* gaseous SiHFBr, name: bromofluorosilyl radical: G0W0@ωB97X-D3(BJ)//ωB97X-D3(BJ) (remark: not checked against measurements) binding energy of the occupied level numbered 13 from the HOMO, degenerate sets counted once 37.6 eV
* carbon substituting for oxygen together with added hydrogen near the amorphous Al₂O₃/amorphous InGaZnO₄ interface, depth in a-InGaZnO₄ = 3.5 Å, relative to interface 2: hybrid DFT (HSE06) (remark: one site in one model; one charge is only metastable; the glass itself may hold the carrier; includes a wider rearrangement of the stack; an unsure charge correction; this method missed its lab check) +3/+2 trap level above the valence band edge of amorphous InGaZnO₄ 2.94 eV
* amorphous HfO2 on amorphous InGa3Zn2O8, O vacancy with added N (charge +4; spin moment 1 μB; at the interface; nearest its centre are N at 0.0 Å, O at 1.3 Å and O at 1.4 Å) in a stack: PBEsol on HSE06 geometries (remark: atoms' shifts narrowly missed their lab check; one small model of the interface; includes a wider rearrangement of the stack; atoms move off their sites) initial-state contribution to the defect-induced O 1s binding-energy shift ΔEB of an individual atom 2.7 Å from the defect center (algebraically lower of 2 distinct shifts at that distance) 0.45 eV, initial-state contribution to the defect-induced O 1s binding-energy shift ΔEB of an individual atom 2.7 Å from the defect center (algebraically higher of 2 distinct shifts at that distance) 0.51 eV, initial-state contribution to the defect-induced Zn 2p binding-energy shift ΔEB of an individual atom 2.8 Å from the defect center (algebraically lower of 2 distinct shifts at that distance) 0.21 eV, initial-state contribution to the defect-induced Zn 2p binding-energy shift ΔEB of an individual atom 2.8 Å from the defect center (algebraically higher of 2 distinct shifts at that distance) 0.50 eV, defect-induced In 3d BE shift in the initial-state approximation (one atom, 2.9 Å from the defect center) 0.64 eV, initial-state contribution to the defect-induced O 1s binding-energy shift ΔEB of an individual atom 3.0 Å from the defect center (algebraically lower of 2 distinct shifts at that distance) 0.09 eV
* hydroxylated m-HfO₂(1̄11) surface (OH coverage: 2.3 nm⁻² terminal, 2.3 nm⁻² bridging), band of the bend of CH bonded to two C and Ru (mixed with the C-C stretch of CH bonded to two C and Ru; the highest in wavenumber of 6 such; 2 modes per cell) at the reacting site after the step O-H* + RuCp2 → O-Ru(C5H5)* + CpH, simulation cell of 1.3 nm²: r2SCAN+rVV10 (remark: such values missed their lab check in r2SCAN+rVV10; the product may have lower forms) intensity-weighted ⟨ν̃_harm⟩ 1429 cm^-1
* gas-phase dissociative electron attachment e⁻ + NiMe2(tmeda) → NiMe2⁻ + tmeda, tmeda: tetramethylethylenediamine: r2SCAN-D4//ωB97X-D3(BJ) (remark: not checked against measurements) thermochemical threshold Eth(0 K) 0.61 eV
* 3C-silicon carbide in F4̄3m, Sc_Si, total magnetic moment 1 μB for q = 0 and 0 μB for q = -1: HISS + one-dimensional multiphonon theory with HSE06 coupling (remark: other routes probably dominate; such values missed their lab check badly, and real capture can be far faster) direct nonradiative multiphonon electron capture cross section at room temperature, initial charge state 0 1.3e-21 cm²
* reaction Ru(CH2CHCHCH2)(PhEt)(g) + 4 CH3CH(CH3)OH(g) → Ru(s) + 4 CH3C(CH3)O(g) + 6 C2H4(g), PhEt: ethylbenzene: ωB97M-V with measured sublimation enthalpies (remark: this method missed its lab check) ΔH(298 K) of reaction 3.10 eV
* trigonal tantalum hemicarbide in P3̄m1, Ir diffusion by exchange with a vacancy, substitutional on the Ta site, paired with a Ta vacancy, chemical potentials limited by the elemental phases or spontaneous vacancy formation, competing compounds neglected: PBEsol on r2SCAN geometries (remark: the same calculation in r2SCAN missed its lab check; diffusion in real samples may be far faster) Ta-rich activation energy for diffusion via equilibrium vacancies 7.69 eV, C-rich activation energy for diffusion via equilibrium vacancies 6.69 eV
* clean amorphous Al₂O₃ surface, surface Al atom (bonded to 5 O; 2.4 Å below the adsorbate-free surface's top heavy atom) beside intact adsorbed MeOH, θ = 0.90 nm⁻²: PBEsol ΔSCF on r2SCAN+rVV10 geometries (remark: one small patch, and a learned potential made the glass; at best metastable, as a reacted form is lower) binding energy offset of the aluminum 2p3/2 photoemission peak from the substrate's own peak 0.28 eV
* gas-phase abstraction MoHCp(CO)3 + NH2 → MoCp(CO)3 + NH3: collision theory for hard spheres 5 Å across (remark: not checked against measurements; no saddle was found, and the real rate may be far lower; one step's saddle wasn't found in DFT) upper limit to log₁₀ k at 100 °C (high-pressure limit, k in cm³ molecule⁻¹ s⁻¹) -9.2, upper limit to log₁₀ k at 200 °C (high-pressure limit, k in cm³ molecule⁻¹ s⁻¹) -9.2, upper limit to log₁₀ k at 300 °C (high-pressure limit, k in cm³ molecule⁻¹ s⁻¹) -9.2, upper limit to log₁₀ k at 400 °C (high-pressure limit, k in cm³ molecule⁻¹ s⁻¹) -9.1
* hexagonal cadmium selenide in P6₃mc, O on Se's site at the I2 stacking fault on (0001), 0 charge state, referenced to the corresponding site in the bulk: PBEsol on rescaled r2SCAN geometries (VASP) (remark: not checked against measurements) segregation energy E_seg (negative if favorable) in locally cubic stacking, 0.4 Å from the fault center on the anion-face side 0.022 eV, site energy ΔE in a cubic stacking environment, 3.1 Å from the centre of the planar defect towards the cation-terminated face 0.022 eV, site energy at 4.0 Å from the fault center toward the anion face (hexagonal stacking) -0.003 eV
* cubic rhodium aluminide in Pm3̄m, He trapped at a vacancy of Rh: r2SCAN+rVV10 on rescaled r2SCAN geometries (remark: not checked against measurements) log₁₀(N_vac/N_host) for a trapped He fraction of 0.5 at T = 100 °C -54.1, log₁₀(N_vac/N_host) for a trapped He fraction of 0.5 at T = 400 °C -29.6, log₁₀(N_vac/N_host) for a trapped He fraction of 0.5 at T = 800 °C -18.3
* amorphous SiO2 with 4.1 OH per nm², band of the Si-O stretch of O bonded to Hf and Si (mixed with the Si-O stretch of OH bonded to Si; the higher in wavenumber of 2 such; one mode per cell) at the reacting site after the step O-H* + (O)2Hf(C5H5)(NMe2)* → (O)3Hf(C5H5)* + HNMe2 (earlier: HfCp(NMe2)3 binds at O-H and loses NMe2 as HNMe2, then the grafted group loses NMe2 as HNMe2 to another O-H), 1.5 nm² cell: rev-vdW-DF2 (remark: such values missed their lab check in r2SCAN+rVV10; one small patch, and a learned potential made the glass; the product may have lower forms) harmonic wavenumber 998 cm^-1
* indium replacing one tantalum atom 3.3 Å below the nitrogen-terminated (101̄1) face of ε-phase TaN: BEEF-vdW on rescaled rev-vdW-DF2 geometries (remark: the same calculation in rev-vdW-DF2 missed its lab check on pure metals) energy change on replacing one tantalum atom with indium drawn from gaseous InH₃ less 3/2 H₂, the removed atom going to solid tantalum 2.36 eV
* the gas-phase abstraction Hf(CH3O)4 + Cl → Hf(CH3O)3(HCHO) + HCl: collision theory for hard spheres 5 Å across (remark: not checked against measurements; no saddle was found, and the real rate may be far lower) upper limit to log₁₀ k at 100 °C (high-pressure limit, k in cm³ molecule⁻¹ s⁻¹) -9.4, upper limit to log₁₀ k at 200 °C (high-pressure limit, k in cm³ molecule⁻¹ s⁻¹) -9.4, upper limit to log₁₀ k at 300 °C (high-pressure limit, k in cm³ molecule⁻¹ s⁻¹) -9.3, upper limit to log₁₀ k at 400 °C (high-pressure limit, k in cm³ molecule⁻¹ s⁻¹) -9.3
* wurtzite CdSe (P63mc) with Cl on 6.25% of the Se sites (1.1×10²¹ cm⁻³), periodic array of neutral dopants, at the undoped r2SCAN+rVV10 lattice, no spin-orbit coupling: TASK on r2SCAN geometries (remark: not checked against measurements) theoretical band gap Eg of the undoped host 2.083 eV